HSE06 + transition-state theory with a kT/h prefactor predicts that a Si dangling bond (backed by three O) near the interface of SiO2 on Si(001) (model 3) (3.6 Å into the amorphous SiO2 from interface 2, total charge 0, reaction: Si-H + NH3 → Si-NH2 + H2) (remark: one path at one site in one model; an end point may not be fully relaxed; the reactants have a lower arrangement; not checked against measurements) has a lg(kf/s⁻¹), ZPE-corrected, at 125 °C of -2.7 and a lg(kf/s⁻¹), ZPE-corrected, at 400 °C of 3.9. r2SCAN + transition-state theory with a kT/h prefactor gives missing O atom near the interface of a HfSiO4 film on Si(001) (2.7 Å into the amorphous HfSiO4 from interface 1, the upper (001) face of Si against HfSiO4, total charge +1, reaction: H in the O vacancy → the vacancy + H on a nearby anion) (remark: one path at one site in one model; not checked against measurements) a lg(kf/s⁻¹), ZPE-corrected, at 125 °C of -11.9 and a lg(kf/s⁻¹), ZPE-corrected, at 400 °C of -1.5.